Simulation summary

r2SCAN+rVV10 predicts that a neutral silicon vacancy defect (site 2 of 2) in Ge2SiN4 (space group No. 6) (42-atom simulation cell) has a calculated largest spacing between adjacent energy levels near the Fermi level of 2.237 eV and a calculated energy gap between occupied and unoccupied states of 0.000 eV.
PBEsol gives the (110) facet of AgCu3O2 (space group No. 64) (film 4.4 angstroms in thickness) (remark: doubtful: the cells may differ in a second way, such as a distortion that only some of them made, so their differences needn't come from the stated change) an electron affinity χ of 4.48 eV.